Computed values

[PET-MAD-S 1.6 (machine-learned potential)] rhombohedral Sr2CuO2I (R-3m), (0001) biaxial strain, ε = -2.4%: volume = 23.1 Å³ per atom
[SevenNet-0 (machine-learned potential)] rhombohedral Sc3Co4Hg (R-3m): volume = 15.4 Å³ per atom